Task: estimate the r²SCAN linear response, mean field result for trigonal potassium hexafluororhodate(IV) (space group P-3m1).
Answer: T_N^MFA (linear response) 10 K

Q: What does r2SCAN give for Li3CuO3 (space group P42/mnm)?
A: The calculated E_g is 1.14 eV.
Measurements on Li3CuO3 (phase not stated) find a band gap of 0.88 eV (298 K, n-type).

Q: What does PBE give for hexagonal TiReB4 (space group P63mc)?
A: The magnetic moment is 0.00 μ_B/atom.

Task: estimate the r²SCAN+rVV10 result for monoclinic FeVOF6 (space group P21).
Answer: magnetic moment 0.00 μ_B/atom

Task: estimate the PBE result for tetragonal Mg4Pd (space group P4/nbm).
Answer: shear modulus 12 GPa and elastic modulus 32 GPa

Q: What does HSEsol give for tetragonal Cu2CdSiSe4 (space group I-42m)?
A: The ΔE_f is -0.53 eV atom⁻¹.

Task: estimate the r²SCAN+U+rVV10 result for tetragonal Rb2LiMnCl6 (space group I4/mmm).
Answer: calculated minimum vertical gap between the valence and conduction bands 0.75 eV

Q: What does r2SCAN give for CaMnO3 (space group I4/mcm)?
A: The volume is 10.2 Å³ per atom.

Q: What does r²SCAN+rVV10 give for trigonal Cs8Fe2O3Se4 (space group P-3m1)?
A: The magnetic moment is 0.00 μ_B/atom.

Q: What does r²SCAN+rVV10 give for Ra2MgCl6 (space group P21/c)?
A: The volume is 28.5 Å³ per atom.

Q: What does r2SCAN give for NdSb (space group Fm-3m)?
A: The bulk elastic modulus is 59 GPa.

Q: What does r²SCAN+U give for KFePtF6 (space group F-43m)?
A: The ρ is 4.79 g/cm³ and the E_compound − E_competing phases is 200 meV atom⁻¹.

Task: estimate the r2SCAN result for hexagonal LaAu2 (space group P6/mmm).
Answer: volume 24.3 Å³ per atom

Task: estimate the HSE06 result for tetragonal Cs3AuC4 (space group I4/mmm).
Answer: volume 35.4 Å³ per atom

Task: estimate the r2SCAN result for rhombohedral GdHfN2 (space group R-3m).
Answer: volume 13.2 Å³ per atom

Task: estimate the r²SCAN+rVV10 result for monoclinic KInBr2 (space group P21/m).
Answer: ΔE_f -1.34 eV atom⁻¹

Task: estimate the PBEsol, Reuss's bound at 300 K result for tetragonal KOH·2H2O (space group P4mm).
Answer: PBEsol-calculated K_Reuss at 300 K 10.7 GPa

Task: estimate the PBE result for rhombohedral silver selenogallate (space group R-3m).
Answer: magnetic moment 0.00 μ_B/atom

Task: estimate the PBE result for LaLuSeS2 (space group Pnma).
Answer: ρ 6.13 g/cm³, E_compound − E_competing phases -8 meV atom⁻¹ and energy of cohesion 5.51 eV atom⁻¹

Task: estimate the r2SCAN result for rhombohedral CsCd3ScS5 (space group R3m).
Answer: ΔE_f -1.25 eV atom⁻¹

Task: estimate the HSE06 result for orthorhombic boron fluoride oxide (space group Amm2).
Answer: calculated minimum vertical gap between the valence and conduction bands 8.99 eV

Q: What does r2SCAN give for NaCa2Al3Si3 (space group P-62m)?
A: The bulk elastic modulus is 54 GPa.

Q: What does r²SCAN+rVV10 give for hexagonal calcium hydroxide chloride (space group P63mc)?
A: The magnetic moment is 0.00 μ_B/atom.

Q: What does r2SCAN give for monoclinic K2Be2MnS4 (space group C2/c)?
A: The ΔE_f is -1.29 eV atom⁻¹.

Task: estimate the r²SCAN+rVV10 result for triclinic CmWO3N (space group P1).
Answer: ΔE_f -2.49 eV atom⁻¹

Q: What does PBE give for tetragonal tetravanadium heptoxide (space group I-4)?
A: The ρ is 3.48 g/cm³, the E_compound − E_competing phases is 220 meV atom⁻¹, the energy of cohesion is 6.06 eV atom⁻¹ and the density of states at the Fermi level is 0.33 per eV per atom.
Experiment gives V4O7 (triclinic, P-1) a cohesive energy of 6.0567 eV per atom (0 K).

Q: What does r2SCAN give for LiAlO2 (space group C2/m)?
A: The bulk elastic modulus is 171 GPa.

Task: estimate the r²SCAN+U result for KNa3U4O12 (space group Im-3).
Answer: magnetic moment 0.00 μ_B/atom

Task: estimate the r²SCAN+rVV10 result for rhombohedral calcium monouranate.
Answer: magnetic moment 0.00 μ_B/atom

Q: What does PBE give for cubic yttrium hexaboride (space group Pm-3m)?
A: The shear modulus is 77.9 GPa and the elastic modulus is 203 GPa.
Experimentally, it has a Young's modulus of 383 GPa.

Q: What does PBE give for hexagonal Tb3V2B10 (space group P6/mmm)?
A: The ρ is 7.44 g/cm³, the E_compound − E_competing phases is 54 meV atom⁻¹ and the density of states at the Fermi level is 0.20 per eV per atom.

Task: estimate the r2SCAN result for rhombohedral chromium(III) carbodiimide (space group R-3c) (remark: the magnetic order is undecided).
Answer: maximum local moment m_max 2.48 μB and saturation magnetization 0.57 T